DFT results

Crystal; Symmetry; Theory; Remark; Alloy formation enthalpy from the I4/mmm parent compounds RbBrF and CsBrF [meV atom⁻¹]
CsRbBr₂F₂; Cmcm, No. 63; DFT (LDA); doubtful: it includes the strain energy of another functional's geometry; 7.595
Cs3RbBr4F4; Amm2; DFT (LDA); doubtful: it includes the strain energy of another functional's geometry; 5.899